We ran PBE on tetragonal YOI in P4/nmm and found that its magnetization M is 0.0 μB per atom. When ZrNiH3 in Cmcm is calculated with r2SCAN, the mean atomic volume is 8 Å³ per atom.